Simulation summary

Ga3InPd4 (R3)
functional: DFT (r2SCAN)
unscreened plasma energy of the conduction electrons: 4.70 eV
minimum unscreened ħω_p over polarizations: 4.61 eV
lowest-energy plasmon: 13.20 eV
solar absorptance αs (opaque): 41 %
fraction of daylight transmitted by a 10-nm-thick film: 19 %
bandwidth of hyperbolic dispersion: 0.00 eV

MgPd6Al8 (R-3)
functional: DFT (r2SCAN)
unscreened plasma energy of the conduction electrons: 5.40 eV
minimum unscreened ħω_p over polarizations: 4.79 eV
lowest-energy plasmon: 16.47 eV
plasmonic quality factor −ε1/ε2 at 633 nm: 0.20
solar absorptance αs (opaque): 40 %
fraction of daylight transmitted by a 10-nm-thick film: 35 %